gas-phase dissociative electron attachment e⁻ + tBuNHNH2 → (CH3)3CNNH2⁻ + H, parent molecule: tert-butylhydrazine; B2GP-PLYP-D3(BJ)//ωB97X-D3(BJ) (remark: not checked against measurements); thermochemical threshold energy at 0 K 3.29 eV
reaction Mo(acac)3(g) + 9 O2(g) → Mo(s) + 9 CO2(g) + 6 CO(g) + 21/2 H2(g), acac: acetylacetonate; rev-vdW-DF2 (remark: this method missed its lab check, putting depositions too far uphill); electronic reaction energy -24.85 eV; reaction free energy with each gas at 1 bar (200 °C) -36.81 eV; reaction free energy with each gas at 1 bar (300 °C) -38.85 eV; reaction free energy with each gas at 1 bar (400 °C) -40.90 eV
adsorbate-free Pt(111), one impact of a neutral 6.8 eV Xe atom, θi = 30° from the normal, impact parameters b1 = 1.24 Å and b2 = 1.32 Å (both top-layer Pt), Ts = 0 K, depth = 0 at the topmost host atom, negative above; r2SCAN molecular dynamics (remark: one trajectory, not a mean); gain in potential energy (at 122.3 fs) 1.93 eV; gain in potential energy (at 152.3 fs) 2.21 eV; gain in potential energy (at 210.4 fs) 2.01 eV; gain in potential energy (at 239.1 fs) 1.83 eV; gain in potential energy (at 267.8 fs) 1.79 eV; gain in potential energy (at 325.5 fs) 1.44 eV
CH3C(O)2CHC(CH2)O adsorbed on the Ru (10-15) facet; optB88-vdW//rev-vdW-DF2 (remark: the same calculation in rev-vdW-DF2 missed its lab check); formation energy (against CH4(g), H2O(g) and H2(g)) 2.89 eV
the gas-phase ion-pair formation e⁻ + SnHMe3 → SnMe3⁺ + H⁻ + e⁻; PBE0-D3(BJ)//ωB97X-D3(BJ) (remark: not checked against measurements); thermochemical threshold energy at 0 K 8.83 eV
ZrCl4 adsorbed on OH-terminated amorphous HfO2 (6.7 OH nm⁻²), coverage 0.84 × 10¹⁴ cm⁻², molecular state; ωB97M-V//r2SCAN+rVV10 (remark: not checked against measurements; one small patch, and a learned potential made the glass; a bond of the surface opens); adsorption energy (negative if bound) -2.86 eV
aqueous [CrO3Cl2]²⁻, trigonal bipyramidal, singlet; B3LYP-D4/C-PCM with no outer waters; zero-point energy 28.9 kJ/mol; coordination number of Cr 5
the reaction 7 AlH3(N(CH3)3)(g) + TiCl4(g) → Al3Ti(s) + 4 AlH2Cl(g) + 7 N(CH3)3(g) + 13/2 H2(g); r2SCAN+rVV10//rev-vdW-DF2 (remark: this method missed its lab check, putting depositions too far uphill); electronic reaction energy 3.11 eV; reaction free energy with each gas at 1 bar (200 °C) -3.41 eV; reaction free energy with each gas at 1 bar (300 °C) -4.64 eV; reaction free energy with each gas at 1 bar (400 °C) -5.88 eV
dissociative ionization of gaseous GeF3(OH) by electron impact to give GeF3 + OH⁺ + 2 e⁻; ωB97M-V//ωB97X-D3(BJ) (remark: not checked against measurements); thermochemical threshold energy at 0 K 17.31 eV
Al2Y (Fd-3m), Al on Y's site; DFT (r2SCAN); relaxation volume (96-site supercell) -7.5 Å³; Bader charge of the antisite Al atom -0.12 e
tantalum (Ta) (Im-3m, no. 229), F hopping between interstitial positions; r2SCAN + harmonic transition-state theory (remark: not checked against measurements); log10 of the diffusivity in m²/s (100 °C) -13.9; log10 of the diffusivity in m²/s (400 °C) -11.0; log10 of the diffusivity in m²/s (800 °C) -9.6; activation energy of diffusion (Arrhenius slope at 400 °C) 0.50 eV; log10 of the diffusion prefactor D0 in m²/s (400 °C) -7.3
antipolar Pbca phase of Hf0.5Zr0.5O2 with 12.5% Si substitution on the cation sublattice, cell and ions relaxed to zero stress, single Hf14Zr14Si4O64 SQS cell; r2SCAN+rVV10 (remark: not checked against measurements); theoretical band gap (counting any defect levels) 4.05 eV